Simulation summary

the elementary step cyclo[C(CHCH$_3$)CHCHCHCH]* → cyclo[C(CHCH$_2$)CHCHCHCH]* + H* on the Ru(0001) surface was studied in optB88-vdW//rev-vdW-DF2 (remark: not checked against measurements), where its ΔE of reaction with adsorbates at infinite separation equals -0.26 eV.

The reaction MoOCl4 → MoOCl3* + Cl* at a full inhibitor layer of acetic acid (bound by AcOH → C2H3O* + O* + ½ H2; 3.9 per nm²), less one molecule per cell, on clean Mo(110) (1.54 nm² cell) was studied in optB88-vdW//r2SCAN+rVV10 (remark: not checked against measurements), where its reaction energy with the products still adsorbed, referenced to the separated reactants equals -3.60 eV.